- RuAl (Pm-3m), yttrium diffusing by the vacancy mechanism, on Al's site, paired with a vacancy of Al: DFT (r2SCAN) (remark: a structure wasn't relaxed in its final electronic state; in the lowest pair an atom of Ru has filled the Al vacancy and left its own site empty) net atomic charge of Y from Bader analysis, lowest-energy state 1.47 e, magnetic moment of the yttrium atom in the minimum-energy configuration 0 Bohr magnetons, ΔV_rel (ground state) 10.3 Å3, closest Y-Ru contact in the lowest-energy structure 2.65 Å, closest Y-Al contact in the lowest-energy structure 2.96 Å
- Y_i in amorphous Ni50Zr50, relaxed from the largest voids, mean over sites: DFT (r2SCAN) (remark: a learned potential made the glass) QB(Y) at the TS of the lowest-Ea hop 1.33 e, QTAIM atomic volume of Y at the saddle point of the hop with the smallest migration barrier 15.9 Å3, atomic magnetic moment of Y at the saddle of the minimum-barrier hop 0 Bohr magnetons, closest-atom distance from Y at the transition state of the lowest-barrier diffusion hop 2.58 Å
- alpha-SnO (P4/nmm), Na on Sn's site next to Y on Sn's site, charge 0, atom: Y with 4 O at 2.16 to 2.24 Å, part of the defect: DFT (r2SCAN) ground-state Bader charge of Y 2.12 e
- Nb (Im-3m), yttrium at a substitutional site: DFT (r2SCAN) QTAIM atomic charge q(Y) 1.14 e, Y site moment, m(Y) 0 Bohr magnetons, V_rel 9.5 Å3, minimum Y-Nb distance 3.00 Å